Simulation summary

Crystal  Space group  Functional  Result
cubic Zr₆CuZn intermetallic  Pm-3  r2SCAN  average volume of zirconium atoms by Bader partitioning 19.4 Å3; average volume of copper atoms by Bader partitioning 23.0 Å3; average volume of zinc atoms by Bader partitioning 23.2 Å3
monoclinic magnesium cadmium telluride MgCd₂Te₃  Cc  r²SCAN+rVV10  Cd 4d orbital occupancy per atom 10; mean energy of the filled cadmium 4d states measured from the valence band edge -8.09 eV; Te 5s orbital occupancy per atom 1.9; mean energy of the filled tellurium 5s states measured from the valence band edge -10.52 eV; Te 5p orbital occupancy per atom 5.2; mean energy of the filled tellurium 5p states measured from the valence band edge -1.77 eV